Formula  Space group  Case  Method  Remark  Result
HfO2  P2_1/c, monoclinic  monoclinic baddeleyite phase, a < b < c, β = 100°, strained along the (010) normal, all other strain components zero  DFT-r2SCAN  -  energy relative to the unstrained structure at 9.8% tensile strain 115.6 meV per atom; energy relative to the unstrained structure at 10.5% tensile strain 128.3 meV per atom; energy relative to the unstrained structure at 12% tensile strain 152.0 meV per atom
isolated Ru adatom on Cu(111) with 25% Sb in the top layer  -  -  transition-state theory on PBEsol with r²SCAN+rVV10's prefactor  not checked against measurements; the adatom is metastable, as it's lower once it enters or rearranges the surface; the added element's arrangement is assumed; the prefactor is assumed, and may be tenfold off  site-exchange rate per path with a top-layer atom, 25 °C 0.0066 s⁻¹; site-exchange rate per path with a top-layer atom, 100 °C 5.6 s⁻¹; site-exchange rate per path with a top-layer atom, 250 °C 12000 s⁻¹; site-exchange rate per path with a top-layer atom, 400 °C 860000 s⁻¹
an O vacancy holding one H in amorphous InGaZnO4 of low density (5.24 g/cm³)  -  mean over 3 sites with 2 In + 2 Zn around the site, Fermi level at the conduction band minimum, against ½O2 and ½H2  DFT-HSE06  a learned potential made the glass; not checked against measurements; some of its traps are shallow in r2SCAN, and may ionise in a larger cell  formation energy at charge -1 3.68 eV
an isolated pair of neutral Tc and Ta atoms  -  lowest electronic state found  scalar-relativistic r²SCAN  -  E_HOMO at R = 0.8 Å -3.26 eV; E_HOMO at R = 0.9 Å -3.41 eV; E_HOMO at R = 1 Å -3.49 eV; E_HOMO at R = 1.1 Å -3.56 eV; E_HOMO at R = 1.2 Å -3.66 eV; E_HOMO at R = 1.3 Å -3.73 eV